[DFT-r2SCAN] JBW-type silica, neutral Si vacancy defect (site 1 of 2), 36-atom simulation cell: net μ_spin per cell = 4 μB, largest local spin magnetic moment μ_spin = 0.833 μB
[TASK] CsCdVCl6 (P312), neutral interstitial H, 27-atom simulation cell: net μ_spin per cell = 7 μB, largest local spin magnetic moment μ_spin = 2.435 μB
[DFT-PBEsol] La3CrAlS7 (P63), neutral interstitial O, 24-atom simulation cell (remark: doubtful: the moment doesn't fit the electron count, so bands are partly filled on this k-mesh): net μ_spin per cell = 7.5 μB, largest local spin magnetic moment μ_spin = 3.130 μB
[r2SCAN+rVV10] LiInP2O7 (P21), neutral Li interstitial, 44-atom cell: net μ_spin per cell = 1 μB, largest local spin magnetic moment μ_spin = 0.251 μB
[r2SCAN+D3(BJ)-ATM] ZrTi3O8 (P-4m2), neutral Ti vacancy defect (site 2 of 2), 48-atom simulation cell: net μ_spin per cell = 3.997 μB, largest local spin magnetic moment μ_spin = 0.816 μB
[DFT (LDA)] Bi2OS2 (Cmme), substitutional Sb on the S site (4-fold site), sublattice concentration 1/12 (remark: doubtful): net μ_spin per cell = 0.000 μB, largest local spin magnetic moment μ_spin = 0.000 μB
[DFT-PBEsol] YMnCo4 (F-43m), neutral Co vacancy defect, 24-atom simulation cell (remark: doubtful): net μ_spin per cell = 35.88 μB
[DFT-r2SCAN] In2Al4P5Sb (Cm), neutral Al vacancy defect (site 2 of 4), 36-atom simulation cell: net μ_spin per cell = 0.997 μB, largest local spin magnetic moment μ_spin = 0.323 μB
[r2SCAN+D4] MgCd3S2Se2 (R3m), neutral Mg vacancy defect, 32-atom simulation cell (remark: doubtful: the moment doesn't fit the electron count, so bands are partly filled on this k-mesh): net μ_spin per cell = 1.556 μB, largest local spin magnetic moment μ_spin = 0.327 μB
[r2SCAN+rVV10] HgMnO3 (R-3), neutral O vacancy defect, 40-atom simulation cell: net μ_spin per cell = 0.000 μB, largest local spin magnetic moment μ_spin = 2.673 μB
[DFT-PBEsol] RbKZnGe (Amm2), substitutional Ba on the K site, sublattice concentration 1/8 (remark: doubtful): net μ_spin per cell = 0.250 μB, largest local spin magnetic moment μ_spin = 0.020 μB
[DFT-r2SCAN] ilmenite NiTiO3 (R-3), Y substituting for Ti, 1 in 8 (remark: not the ground state): net μ_spin per cell = 15 μB, largest local spin magnetic moment μ_spin = 1.645 μB
[TASK] InGa2P3 (P3m1), neutral interstitial H, 36-atom simulation cell (remark: doubtful): net μ_spin per cell = 0.220 μB, largest local spin magnetic moment μ_spin = 0.045 μB
[DFT-HSE06] FeIr7 (I4/mmm), Mn substituting for Fe, 1 in 4 (remark: doubtful): net μ_spin per cell = 0.800 μB
[r2SCAN+rVV10] ReO3-type tungsten trioxide, substitutional Cu on the W site, sublattice concentration 1/8: net μ_spin per cell = 5 μB, largest local spin magnetic moment μ_spin = 1.156 μB
[DFT-PBEsol] NbAu2 (P6/mmm), substitutional Co on the Nb site, sublattice concentration 1/9 (remark: doubtful): net μ_spin per cell = 2.142 μB
[DFT (LDA)] Ba2CaS3 (P-3m1), substitutional Sb on the S site (next to 3 Ba and 3 Ca), sublattice concentration 1/12: net μ_spin per cell = 0.998 μB, largest local spin magnetic moment μ_spin = 0.521 μB
[DFT-r2SCAN] gold(I) chloride (I41/amd), substitutional Pb on the Au site, sublattice concentration 1/16: net μ_spin per cell = 0.977 μB, largest local spin magnetic moment μ_spin = 0.222 μB
[PBEsol+U] spinel nickel germanate, substitutional Sb on the Ni site, sublattice concentration 1/8 (remark: doubtful: the moment doesn't fit the electron count, so bands are partly filled on this k-mesh): net μ_spin per cell = 13.34 μB, largest local spin magnetic moment μ_spin = 1.722 μB
[DFT-PBEsol] TaRuFeAl (F-43m), neutral Fe-on-Ta antisite, 32-atom cell: net μ_spin per cell = 3.075 μB, largest local spin magnetic moment μ_spin = 2.658 μB
[r2SCAN+SOC] B20 iron monosilicide, substitutional Ir on the Si site, x_Ir = 25%: net μ_spin per cell = 8.932 μB, largest local spin magnetic moment μ_spin = 2.318 μB, maximum on-site orbital magnetic moment (absolute value) = 0.092 μB
[DFT-HSE06] Np2Se5 (P42/nmc), Sb substituting for Se (4-fold site), 5% Sb: net μ_spin per cell = 27.07 μB, largest local spin magnetic moment μ_spin = 3.517 μB
[DFT-PBEsol] L12 VPd3, substitutional Mg on the Pd site, sublattice concentration 1/24 (remark: doubtful): net μ_spin per cell = 11.1 μB
[BEEF-vdW] magnesium orthogermanate (Imma), substitutional Ga on the Ge site, sublattice concentration 1/4: net μ_spin per cell = 0.999 μB, largest local spin magnetic moment μ_spin = 0.140 μB
[DD-RSH-CAM] Sr2AlNbO6 (Fm-3m), P substituting for O, 1 in 24: net μ_spin per cell = 1 μB
[r2SCAN+rVV10] 2H-tin disulfide, substitutional Ru on the Sn site, sublattice concentration 1/9: net μ_spin per cell = 2 μB, largest local spin magnetic moment μ_spin = 1.201 μB
[DFT-PBEsol] Ca4IrO6 (R-3c), substitutional Cd on the Ir site, sublattice concentration 1/4: net μ_spin per cell = 5 μB, largest local spin magnetic moment μ_spin = 0.814 μB
[r2SCAN+rVV10] BaCo3NiO8 (R-3m), substitutional Ir on the Ni site, sublattice concentration 1/4: net μ_spin per cell = 5 μB, largest local spin magnetic moment μ_spin = 0.653 μB
[PBEsol+U] RaMnTeO6 (P312), neutral Ar interstitial, 27-atom cell: net μ_spin per cell = 9.001 μB, largest local spin magnetic moment μ_spin = 3.050 μB
[r2SCAN+rVV10] Mg3Ni5O8 (R-3m), substitutional Al on the Ni site (site 1 of 3), sublattice concentration 1/10 (remark: not the ground state): net μ_spin per cell = 17 μB, largest local spin magnetic moment μ_spin = 1.658 μB
[r2SCAN+rVV10] Mg2CdZn2O5 (Imm2), Cu substituting for Zn (site 1 of 2), 1 in 10: net μ_spin per cell = 1 μB, largest local spin magnetic moment μ_spin = 0.677 μB
[DFT-r2SCAN] FeSi-type ruthenium monosilicide (P213), substitutional Fe on the Si site, sublattice concentration 1/16: net μ_spin per cell = 4 μB, largest local spin magnetic moment μ_spin = 3.309 μB